According to HSE06 ΔSCF on r2SCAN geometries, an O atom (neighbours In at 2.08 Å (which has 5 O), In at 2.11 Å (5 O), In at 2.28 Å (6 O), In at 2.49 Å (6 O)) in amorphous In-Zn-O with In:Zn = 1:1 (defect-free, melt-quenched sample 1) (remark: not checked against measurements; a learned potential made the glass) has an O 1s XPS binding energy shift vs. the mean over O atoms in the defect-free film of 0.08 eV.

At the ωB97M-V//ωB97X-D3(BJ) level, the gas-phase dissociative ionization e⁻ + Hdmap → (CH3)2NCH2C(CH3)OH⁺ (rearranged) + H + 2 e⁻ (parent molecule: 1-dimethylamino-2-propanol) shows a thermodynamic threshold energy at 0 K of 8.73 eV.